Computed values

ordered Ga$_{0.6}$Al$_{0.4}$P$_{0.6}$As$_{0.4}$ (Imm2) by DFT (PBEsol) (remark: doubtful) -> average electron effective mass 0.42 m_e
BaSrO4 (Pmn21) by PBE+D3(BJ) -> average electron effective mass 1.10 m_e
BN (P-6m2), sheet, 1 layer by PW91 (remark: doubtful) -> average electron effective mass 0.94 m_e